Simulation summary

Q: What does DFT-PBE give for a (110)-oriented fcc titanium surface (thickness t = 8.6 Å) (remark: doubtful: it includes the strain energy of another functional's geometry)?
A: The γ_surf is 1.85 J/m².
When Ti (P63/mmc) is measured, the mean surface energy is 1.7 J/m².

Task: estimate the rVV10 result for the (010) surface plane of stannous sulfide (SnS) in Pnma (thickness t = 8.1 Å) (remark: doubtful: it includes the strain energy of another functional's geometry).
Answer: γ_surf 0.53 J/m²

Q: What does DFT-PBEsol give for a (110)-oriented Heusler TiCo2Sn surface in Fm-3m (thickness t = 4.2 Å)?
A: The γ_surf is 1.74 J/m².

Task: estimate the DFT (r2SCAN) result for the (11-20) surface of Ag2Cu2Al in R3m (4.2 Å film) (remark: doubtful: it includes the strain energy of another functional's geometry).
Answer: γ_surf 1.23 J/m²

Task: estimate the DFT (r2SCAN) result for a (100)-oriented W2MoGe2Si4 surface in Fmm2 (thickness t = 6.9 Å).
Answer: γ_surf 2.18 J/m²

Task: estimate the vdW-DF-C09 result for a (001)-oriented CrB-type niobium monoboride surface in Cmcm (thickness t = 9.5 Å) (remark: doubtful: it includes the strain energy of another functional's geometry).
Answer: γ_surf 3.84 J/m²

Q: What does DFT-PBE give for a (11-20)-oriented AlBNP surface in P3m1 (thickness t = 11.1 Å)?
A: The γ_surf is 1.22 J/m².

Task: estimate the WC result for a (100)-oriented WGeSi surface in I4mm (thickness t = 6.6 Å) (remark: doubtful: it includes the strain energy of another functional's geometry).
Answer: γ_surf 2.59 J/m²

Q: What does DFT (LDA) give for a (100)-oriented In2AlP3 surface in I-4m2 (thickness t = 6.1 Å) (remark: doubtful: it includes the strain energy of another functional's geometry)?
A: The γ_surf is 0.93 J/m².

Task: estimate the DFT-PBEsol result for the (001) surface plane of rammelsbergite (nickel diarsenide) in Pnnm (thickness t = 8.8 Å).
Answer: γ_surf 1.25 J/m²

Q: What does SCAN give for the (010) surface of In2AlP2As in Cm (4.1 Å film) (remark: doubtful: it includes the strain energy of another functional's geometry)?
A: The γ_surf is 0.61 J/m².

Task: estimate the PET-MAD-S 1.6 (machine-learned potential) result for a (11-20)-oriented HfTaNb2N4 surface in P3m1 (thickness t = 6.0 Å).
Answer: γ_surf 2.69 J/m²

Q: What does DFT-PBEsol give for a (100)-oriented ferroelectric orthorhombic zirconium oxide surface (thickness t = 10.5 Å)?
A: The γ_surf is 1.40 J/m².
Experimentally, ZrO2 (monoclinic, P21/c) has a mean surface energy of 3.4 J/m² (surface enthalpy, anhydrous surface, averaged over facets, calorimetry on nanoparticles).

Q: What does DFT-PBE give for a (100)-oriented Pd2GeSi surface in Pmn2_1 (thickness t = 3.5 Å)?
A: The γ_surf is 1.03 J/m².

Q: What does DFT-PBE give for a (0001)-oriented ilmenite-type zinc tin trioxide surface (thickness t = 9.5 Å)?
A: The γ_surf is 0.35 J/m².

Task: estimate the rSCAN result for the (0001) surface of GaInO3 in R-3 (18.8 Å film) (remark: doubtful: it includes the strain energy of another functional's geometry).
Answer: γ_surf 1.35 J/m²

Task: estimate the MACE-MPA-0 (machine-learned potential) result for a (110)-oriented TiWSi4 surface in F222 (thickness t = 8.1 Å).
Answer: γ_surf 2.39 J/m²

Task: estimate the DFT (r2SCAN) result for a (11-20)-oriented NiCu3 surface in R-3m (thickness t = 4.9 Å) (remark: doubtful: it includes the strain energy of another functional's geometry).
Answer: γ_surf 2.10 J/m²

Task: estimate the DFT (LDA) result for a (11-20)-oriented B4 magnesium monoxide surface (thickness t = 16.5 Å) (remark: doubtful: it includes the strain energy of another functional's geometry).
Answer: γ_surf 1.73 J/m²
When MgO (Fm-3m) is measured, the surface energy is 1.2 J/m² (298 K).

Task: estimate the PET-OMAD-S (machine-learned potential) result for a (11-20)-oriented GeSi4C surface in P3m1 (thickness t = 3.6 Å).
Answer: γ_surf 0.81 J/m²

Task: estimate the DFT-PBE result for a (11-20)-oriented TaNbN surface in P3m1 (thickness t = 7.7 Å) (remark: doubtful: it includes the strain energy of another functional's geometry).
Answer: γ_surf 2.61 J/m²

Task: estimate the BLYP+D3(BJ) result for a (110)-oriented NaCl-type barium monosulfide surface (thickness t = 11.4 Å) (remark: doubtful: it includes the strain energy of another functional's geometry).
Answer: γ_surf 1.06 J/m²

Q: What does PET-OMat-S (machine-learned potential) give for the (11-20) surface of Zn2PI in P3m1 (4.0 Å film)?
A: The γ_surf is 0.16 J/m².

Task: estimate the PBE+D3(BJ) result for the (11-20) surface plane of lithium chloride (LiCl) in P6_3mc (thickness t = 5.9 Å) (remark: doubtful: it includes the strain energy of another functional's geometry).
Answer: γ_surf 0.34 J/m²

Task: estimate the DFT (r2SCAN) result for the (110) surface plane of orthorhombic tridymite (silicon(IV) oxide) in C222_1 (thickness t = 13.1 Å) (remark: doubtful: it includes the strain energy of another functional's geometry).
Answer: γ_surf 1.98 J/m²
As measured, SiO2 (amorphous, fused silica) has a mean surface energy of 0.3 J/m² (approximate, solid-vapour).

Q: What does DFT (LDA) give for a (11-20)-oriented Ca2SeTe surface in R-3m (thickness t = 4.4 Å)?
A: The γ_surf is 0.76 J/m².

Q: What does SevenNet-l3i5 (machine-learned potential) give for a (110)-oriented YScInN3 surface in I4mm (thickness t = 9.4 Å)?
A: The γ_surf is 0.73 J/m².

Q: What does DFT-PBEsol give for the (100) surface of ThMn2Ge2 in I4/mmm (8.0 Å film)?
A: The γ_surf is 1.92 J/m².

Task: estimate the MACE-MPA-0 (machine-learned potential) result for a (100)-oriented beta-elemental tin surface (thickness t = 11.9 Å).
Answer: γ_surf 0.36 J/m²
Experimentally, Sn (I41/amd) has a mean surface energy of 0.685 J/m² (solid-vapour, at the melting point).

Task: estimate the non-SCC DFTB (tight binding) result for a (0001)-oriented β-trisilicon tetranitride surface (thickness t = 4.4 Å).
Answer: γ_surf 1.64 J/m²
In experiments on Si3N4 (phase not stated), the mean surface energy is 1.8 J/m² (powder, clean, not oxidised).

Q: What does DFT (LDA) give for a (11-20)-oriented Pb5S4Se surface in R-3m (thickness t = 4.2 Å) (remark: doubtful: it includes the strain energy of another functional's geometry)?
A: The γ_surf is 0.43 J/m².

Q: What does r2SCAN+rVV10 give for the (001) surface of V2Cl in C222 (5.7 Å film) (remark: doubtful: it includes the strain energy of another functional's geometry)?
A: The γ_surf is 4.42 J/m².